{"compound": "L12 Pt₃In", "space_group": "Pm3̄m", "method": "RPBE + Boltzmann transport with electron-phonon scattering", "remark": "the same calculation in r2SCAN missed its lab check", "phonon-limited resistivity at 295 K [μΩ cm]": 24.5, "electron mean free path at 295 K, as ρλ over the phonon-limited resistivity [nm]": 4.06}